Task: estimate the PBE0-D4//rev-vdW-DF2 result for the sublimation Sn3(Me)6S3(s) → Sn3(Me)6S3(g) (molecular crystal, space group P43212, 4 formula units per primitive cell) (remark: the same calculation in rev-vdW-DF2 missed its lab check on differences between like compounds).
Answer: sublimation enthalpy at 298 K 115.7 kJ/mol